Calculated properties

| compound | system | functional | remark | result |
|---|---|---|---|---|
| Cl-passivated Si(100)-2×1 with each dimer atom bonded to one Cl | reaction Ru(tmm)(CO)3 → Ru(tmm)(CO)2* + CO (Ru(tmm)(CO)3 = tricarbonyl(trimethylenemethane)ruthenium), cell footprint 1.18 nm² | rev-vdW-DF2//r2SCAN+rVV10 | not checked against measurements | energy change of reaction from isolated reactants to adsorbed products 1.20 eV; reaction energy to the fully separated products, referenced to the separated reactants 1.33 eV; byproduct desorption energy, E_des 0.14 eV |
| bare TiN(100) slab | bis(cyclopentadienyl)nickel adsorbed on a full inhibitor layer of aniline (bound by aniline → C6H6N* + ½ H2; 4.5 per nm²), less one molecule per cell,, A = 1.78 nm², P = 10 Pa | transition-state theory on r2SCAN+rVV10 | not checked against measurements; with estimated vibrations | log10 of the fractional coverage of physisorbed or chemisorbed intact molecules in equilibrium with the gas at 250 °C, not counting reactions -6.9 |
| bare W(110) | reaction [C4H9S]* + Ru(EtCp)2 → EtCp* + [C4H9S]Ru(EtCp) (Ru(EtCp)2 = bis(ethylcyclopentadienyl)ruthenium) at a full inhibitor layer of butanethiol (bound by BuSH → C4H9S* + ½ H2; 6.1 per nm²), less one molecule per cell,, 1.48 nm² cell, gas at 10 Pa | transition-state theory on rev-vdW-DF2//r2SCAN+rVV10 | not checked against measurements; from a constrained structure, not a true saddle; the final products' energy is unknown; the reference layer relaxed to a lower form; with estimated vibrations | log10 of the net rate per site in s⁻¹ at 150 °C, for this reaction in the absence of competing ones -66.0; log10 of the net rate per site in s⁻¹ at 250 °C, for this reaction in the absence of competing ones -53.7; log10 of the net rate per site in s⁻¹ at 350 °C, for this reaction in the absence of competing ones -45.4 |
| amorphous SiO2 with 4.1×10¹⁴ OH/cm² | reaction [C8H17O3P]H* + MoO2Cl2 → [C8H17O3P]MoO2Cl* + HCl at a full inhibitor layer of octylphosphonic acid (bound by OctPO3H2 + OH* → PC8H18O3* + H2O; 4.1 per nm²), A = 1.45 nm², P = 10 Pa | transition-state theory on HSE06-D3(BJ)//r2SCAN+rVV10 | not checked against measurements; a chelated product may be lower; an unconfirmed saddle; one patch of a glass that a learned potential made; the separated products may be too high; the slab has a lower form; with estimated vibrations | log10 of the net rate per site in s⁻¹ at 250 °C, for this reaction in the absence of competing ones -4.5; log10 of the net rate per site in s⁻¹ at 400 °C, for this reaction in the absence of competing ones -3.6; log10 of the net rate per site in s⁻¹ at 550 °C, for this reaction in the absence of competing ones -3.1 |
| bare TiC(100) slab | reaction Ru(EtCp)2 → C14H17Ru* + H* (by C-H scission; Ru(EtCp)2 = bis(ethylcyclopentadienyl)ruthenium) at a full inhibitor layer of butanethiol (bound by BuSH → C4H9S* + H*; 2.5 per nm²), cell footprint 1.21 nm² | rev-vdW-DF2//r2SCAN+rVV10 | not checked against measurements; an unconfirmed saddle | apparent barrier (transition state vs. separated reactants) 1.45 eV; barrier height measured from the adsorbed state 2.38 eV; shift of the transition-state energy by the inhibitor, inhibited less uninhibited surface, each at its best site 0.71 eV |
| bare copper(111) | reaction CoCp(CO)2 → Co(CO)2* + C5H5* (CoCp(CO)2 = dicarbonyl(cyclopentadienyl)cobalt), cell footprint 0.88 nm² | optB88-vdW//r2SCAN+rVV10 | not checked against measurements; its electronic state is in doubt; the path was followed in a higher electronic state | energy change of reaction from isolated reactants to adsorbed products -0.77 eV |
| amorphous HfO2 with 6.7×10¹⁴ OH/cm² | reaction [C3H3N2]H* + HfCl4 → [C3H3N2]HfCl3* + HCl at a full inhibitor layer of imidazole (bound by imidazole + OH* → C3H3N2* + H2O; 3.3 per nm²), cell footprint 1.19 nm² | r2SCAN+rVV10 | not checked against measurements; an unconfirmed saddle; one patch of a glass that a learned potential made | apparent barrier (transition state vs. separated reactants) -0.04 eV; barrier height measured from the adsorbed state 2.10 eV |
| bare Pt(111) | reaction MoO2Cl2 → MoO2Cl* + Cl* at a full inhibitor layer of butylphosphonic acid (bound by BuPO3H2 → PC4H10O3* + ½ H2; 4.8 per nm²), less one molecule per cell,, 1.67 nm² cell | r2SCAN+rVV10 | not checked against measurements; an unconfirmed saddle; the reference layer relaxed to a lower form | apparent barrier (transition state vs. separated reactants) -1.06 eV; barrier height measured from the adsorbed state 0.73 eV; shift of the transition-state energy by the inhibitor, inhibited less uninhibited surface, each at its best site 0.54 eV |
| amorphous RuO2 film on Ru(0001) bearing 3.8 OH/nm² (model of the native oxide on Ru) | reaction Ti(NMe2)4 → Ti(NMe2)3* + NMe2* (Ti(NMe2)4 = tetrakis(dimethylamido)titanium), cell footprint 1.57 nm² | RPBE//r2SCAN+rVV10 | not checked against measurements; its electronic state is in doubt; one patch of a glass that a learned potential made; other bonds change too | ΔEr for forming the adsorbed products from the non-interacting reactants, with the surface annealed 0.93 eV |
| bare tantalum(110) | Mo(CO)6 adsorbed, cell footprint 1.23 nm² | r2SCAN+rVV10 | a bond of the adsorbed molecule is much longer than in the gas | shortest C–Ta distance between the molecule and the surface (C in the molecule, Ta in the surface) 2.07 Å; shortest Mo–Ta distance between the molecule and the surface (Mo in the molecule, Ta in the surface) 2.81 Å; shortest O–Ta distance between the molecule and the surface (O in the molecule, Ta in the surface) 2.18 Å; largest C-O bond stretch on adsorption 22 %; net molecular charge in the adsorbed state (Bader partitioning) -4.81 e |
| β-Si3N4(0001) with 6.0 OH and 6.0 NH per nm², carrying the product of O-H* + RuCp2 → O-Ru(C5H5)* + CpH | reaction Ru(C5H5)* + H2 → RuH* + CpH, 1.50 nm² cell | r2SCAN+rVV10 | not checked against measurements; the slab has a lower form | reaction energy to the fully separated products, referenced to the separated reactants 2.64 eV |
| bare Ru(0001) | reaction C8H10N* + H2O → PhNMe2 + OH* at a full inhibitor layer of N,N-dimethylaniline (bound by PhNMe2 → C8H10N* + ½ H2; 1.9 per nm²), 1.57 nm² cell, gas at 10 Pa | transition-state theory on rev-vdW-DF2//r2SCAN+rVV10 | r2SCAN+rVV10 missed its lab check on layers' densities and losses; a higher saddle may lie on the way; the loss may only thin the layer | log10 of the net rate per site in s⁻¹ at 150 °C, for this reaction in the absence of competing ones -7.6; log10 of the net rate per site in s⁻¹ at 250 °C, for this reaction in the absence of competing ones -5.8; log10 of the net rate per site in s⁻¹ at 350 °C, for this reaction in the absence of competing ones -4.8; log10 of the net rate per site in s⁻¹ at 450 °C, for this reaction in the absence of competing ones -4.0 |
| hydroxylated monoclinic ZrO2(-111), with 4.5 bridging OH per nm², carrying the product of O-H* + Ru(PhEt)(Et-chd) → O-Ru(PhEt)(Et-chd·H)* | reaction Ru(PhEt)(Et-chd·H)* + H2 → RuH(PhEt)* + Et-chd·H2, A = 1.33 nm², P = 10 Pa | transition-state theory on r2SCAN+rVV10 | not checked against measurements; a lower path may exist; its electronic state is in doubt; the saddle may be that of another motion; with estimated vibrations | Arrhenius activation energy of the reaction from the adsorbed state at 250 °C 1.46 eV; log10 of the first-order pre-exponential factor for reaction of the adsorbed species in s⁻¹ at 250 °C 13.9; common logarithm of the forward reaction rate coefficient (per second, from the adsorbed state) at 250 °C -0.1; log10(k_rev/s⁻¹) at 250 °C -1.9; log10 of the reactive uptake coefficient at 250 °C -12.5 |
| Mo(110), with half a layer of O in threefold hollows (2×1) | HfCl4 adsorbed on a full inhibitor layer of aniline (bound by aniline → C6H6N* + ½ H2; 3.9 per nm²), less one molecule per cell,, 1.82 nm² cell | optB88-vdW//r2SCAN+rVV10 | not checked against measurements; it binds more strongly between the inhibitors | non-dissociative adsorption energy (negative if bound) -0.77 eV |
| amorphous WO3 with 4.1 OH per nm² (a model of tungsten's native oxide) | inhibitor layer of trimethoxy(propyl)silane (bound by Si(nPr)(OMe)3 + H* → SiC5H13O2* + CH4O), 1.46 nm² cell | HSE06-D3(BJ)//r2SCAN+rVV10 | r2SCAN+rVV10 missed its lab check on layers' densities and losses; one patch of a glass that a learned potential made | saturation coverage, until sites run out or further molecules gain over 0.5 eV less than the first 2.0 molecules per nm² |
| amorphous Al2O3 with 7.2 × 10¹⁴ F atoms/cm² | bis(cyclopentadienyl)ruthenium adsorbed, cell footprint 1.11 nm² | transition-state theory on ωB97M-V//r2SCAN+rVV10 | not checked against measurements; one patch of a glass that a learned potential made; the slab has a lower form | Arrhenius activation energy Ea,des for desorption of the intact molecule, T = 250 °C 0.94 eV; common logarithm of k_des in s⁻¹ for the molecularly adsorbed species leaving intact at 150 °C 5.4; common logarithm of k_des in s⁻¹ for the molecularly adsorbed species leaving intact at 250 °C 7.6; common logarithm of k_des in s⁻¹ for the molecularly adsorbed species leaving intact at 350 °C 9.0; common logarithm of k_des in s⁻¹ for the molecularly adsorbed species leaving intact at 450 °C 10.0 |